First-principles data

In3 Te2 (R$\bar{3}$m), (11$\bar{2}$0) facet, 4.3 Å thick by HISS (remark: doubtful) => electron affinity 4.75 eV
Mo1 Ni1 P2 Sr1 (I$\bar{4}$m2), neutral P monovacancy ($\mathrm{V_{P}}$), 25 atoms/cell by DFT (r2SCAN) => mean outward shift of the defect site's first shell of neighbours -0.065 Å, largest shift of a host atom 0.290 Å
Ga2 In1 P1 Sb2 (Cm), (010) facet, 8.5 Å thick by PET-OMAD-S (machine-learned potential) => surface energy 0.49 J/m2
Ga2 Pd1 Sc3 (P4/mmm) by DFT (r2SCAN) => formation energy -0.76 eV/atom
Y3Zn2Ga (P4/mmm), neutral Y-on-Zn antisite, 24-atom cell, from the pure elements by OFR2 (remark: doubtful: it includes the strain energy of another functional's geometry) => formation energy 2.03 eV
Ge1 Se3 Te3 Y8 (R$\bar{3}$m), I atom occupying a Te lattice site ($\mathrm{I_{Te}}$), sublattice concentration 1/6 by DFT (LDA) => density of states within about 0.4 eV of the Fermi level 0.474 states/eV per atom
Cd1 Ge1 O4 Zn1 (Cm), neutral Ge monovacancy ($\mathrm{V_{Ge}}$) (6-fold site), 28 atoms/cell by DFT (r2SCAN) (remark: doubtful) => largest spin moment on one atom 0.744 μB
Nb2PtGa3 (P63/mmc), (10-10) surface, 8.9 Å film by DFT (r2SCAN) => work function 4.17 eV
In1 Sc3 Zn2 (P4/mmm), Nb atom occupying a Sc lattice site ($\mathrm{Nb_{Sc}}$) (8-fold site), sublattice concentration 1/12 by DFT (PBEsol) => density of states within about 0.4 eV of the Fermi level 0.717 states/eV per atom
Ba1 Ga2 Pd3 (P6/mmm), Si atom occupying a Ga lattice site ($\mathrm{Si_{Ga}}$), sublattice concentration 1/12 by DFT (PBEsol) => substitution energy 0.09 eV
Au4Cu3 (I4/mmm), (100) surface, 5.8 Å film by DFT (PBEsol) => surface energy 1.31 J/m2
Co1 Ni1 Zn1 Zr1 (F$\bar{4}$3m), (110) facet, 4.2 Å thick by r2SCAN+rVV10 => surface energy 1.96 J/m2
Al3 Co1 Rh2 (P4/mmm), neutral Al monovacancy ($\mathrm{V_{Al}}$) (14-fold site), 24-atom cell, chemical potentials of the pure elements by OFR2 (remark: doubtful: it includes the strain energy of another functional's geometry) => formation energy 3.10 eV
La2FeZnC (P4/mmm) by rev-vdW-DF2 => density of states within about 0.4 eV of the Fermi level 0.749 states/eV per atom
VSCl (C2/m), sheet, 1 layer by DFT (r2SCAN) => largest spin moment on one atom 1.833 μB
ordered W$_{0.4}$Mo$_{0.6}$S$_{1.2}$Se$_{0.8}$ (Cm), isolated sheet, layer count 2 by r2SCAN+D3(BJ) => hole mass (harmonic mean over directions) 1.135 m_e